Calculated properties

Within PBEsol ΔSCF on r2SCAN+rVV10 geometries, a surface Ru atom (bonded to 9 Ru, and to O of the adsorbate; 0.1 Å above the adsorbate-free surface's top heavy atom; one of 2 alike) beside intact adsorbed 2,2,6,6-tetramethyl-3,5-heptanedione (enol) on bare Ru(0001) slab (coverage 0.63 per nm²) (remark: its lab check passed, but had no case like this) is found to have a binding energy of the Ru 3d5/2 photoemission line (zero at the Fermi level, calibrated using one measured line) of 279.75 eV and a ΔEB(Ru 3d5/2) relative to the substrate line of -0.24 eV.